Calculated properties

* P_Si at the a-Ti₀.₅₀Si₀.₅₀/Si contact (plane 5, site 3, 4 Si neighbours, wide sample 3): r²SCAN (VASP, relaxed) E_seg (bulk → site) -0.279 eV, change in electron Schottky barrier height -0.290 eV, volume change on adding the dopant -2.86 Å³
* S-doped Rh Σ11(113) GB (tight substitutional site): PET-MAD (a learned potential) E_seg per defect -0.83 eV, grain boundary formation energy -0.68 J/m², grain boundary excess volume 1.11 angstrom
* As jump along Si(0)-Si(2+)-O in model A of the SiO₂/Si(111) interface (entry 14, Si-Si bond length 2.33 Å, Si-O-Si bond angle 133°) at an applied strain of -7.0%: PET-MAD (a learned potential) energy of formation relative to the atom in the silicon crystal 3.65 eV, reaction energy of the hop 0.932 eV
* Σ13 coincidence site lattice boundary on the (510) plane in copper: PET-MAD (a learned potential) grain boundary formation energy 0.93 J/m², grain boundary excess volume 0.214 angstrom
* Si hopping along O-Si⁴⁺-O at a Si(110)/SiO2 interface, model B (around 32: Si-O-Si 171° and 150°): PET-MAD (a learned potential) energy of formation relative to the atom in the silicon crystal 4.38 eV, reaction energy of the hop -1.32 eV
* O/Ru/Pd/Ru(0001) at +8% strain: PET-MAD (a learned potential) O adatom adsorption energy (1/4 ML) -4.86 eV, oxygen adsorption energy for the coverage step from 1/4 to 1/2 ML -3.86 eV, energy of adsorption of additional oxygen from 1/2 up to 1 monolayer coverage -3.15 eV, out-of-plane O vibration frequency at 1/4 monolayer 350 cm⁻¹
* O adsorbed on monolayer Re on Ru(0001) under -1% strain: HSE06 (our DFT code) O adatom adsorption energy (1/4 ML) -3.36 eV, oxygen adsorption energy for the coverage step from 1/4 to 1/2 ML -3.25 eV, ΔWF at 1/4 ML coverage 0.06 eV
* substitutional As on Si site 2 (1 Ti and 4 Si neighbors) in layer 2 of the a-Ti₀.₅₀Si₀.₅₀/Si interface (sample 26): a tunnelling model on HSE06 with spin–orbit coupling log₁₀[ρc/(Ω cm²)] -9.34
* a (10-12) grain boundary in Ru, second form, with O in hole 1: PET-MAD (a learned potential) E_seg per defect -1.33 eV, grain boundary formation energy 0.75 J/m², grain boundary excess volume 0.247 angstrom
* S for Si in the film (site 1, with 2 Ti and 3 Si as neighbours) at a contact of amorphous Ti0.50Si0.50 on Si, wide sample 3: PET-MAD (a learned potential, unrelaxed) E_seg (bulk → site) -1.28 eV
* B for Si in plane 3 (site 1, with 4 Si as neighbours) at a contact of amorphous Ti0.50Si0.50 on Si, sample 21: a tunnelling model on r²SCAN (VASP, relaxed, k points: 6) log₁₀[ρc/(Ω cm²)] -9.39
* Se dopant occupying Si site 5 in the amorphous Ti₀.₅₀Si₀.₅₀ contact film on Si (wide sample 4, neighboring atoms: 6 Ti and 2 Si): r²SCAN (VASP, relaxed, force limit: 0.01) E_seg (bulk → site) -1.96 eV, change in electron Schottky barrier height 0.0218 eV, volume change on adding the dopant 4.29 Å³
* Si hopping along Si³⁺-C(for Si³⁺)-O at a Si(001)/SiO2 interface, model B (entry 1: Si-Si 2.26 Å, Si-O-Si 123°) at +1.0% strain: PET-MAD (a learned potential) energy of formation relative to the atom in the silicon crystal 0.0281 eV, reaction energy of the hop 0.520 eV
* a Σ11(113) grain boundary in Rh with P for its roomy atom: r²SCAN E_seg per defect -0.971 eV, grain boundary formation energy -0.795 J/m², grain boundary excess volume 0.897 angstrom, GB resistance-area product (RA) 0.5054 fΩ m²
* (21-30) grain boundary in ruthenium containing a monovacancy at its compressed site: r²SCAN (our DFT code, relaxing) E_seg per defect -2.70 eV, grain boundary formation energy 1.97 J/m², grain boundary excess volume 0.297 angstrom, GB resistance-area product (RA) 0.6009 fΩ m²
* insertion SnH₂ + H₃C–SiH₃ → H₃C–SnH₂–SiH₃: OrbMol (a learned potential, on PBE0 structures) ΔE‡_ins 119.82 kJ/mol, energy change of the reaction -53.50 kJ/mol